First-principles data

Task: estimate the r²SCAN result for CsCl-type TlYb.
Answer: DOS(E$_F$) 0.71 per eV per atom

Q: What does r²SCAN give for Ni$_6$TaHf (P$\bar{6}$m2)?
A: The DOS(E$_F$) is 0.40 per eV per atom.

Task: estimate the r²SCAN result for GaRh (P2$_1$3).
Answer: DOS(E$_F$) 0.21 per eV per atom

Task: estimate the r²SCAN result for Zn$_4$Au$_2$Cu (R$\bar{3}$m).
Answer: DOS(E$_F$) 0.27 per eV per atom